Simulation summary

## Ba2NiIr (R3m)
r²SCAN+rVV10 results
field gradient Vzz (Ir): 10.9 ×10²¹ V/m²
field gradient's asymmetry (Ir): 0.00

## Pd-Ag-Au compound PdAgAu (C2)
r2SCAN results
width of hyperbolic range: 0.00 eV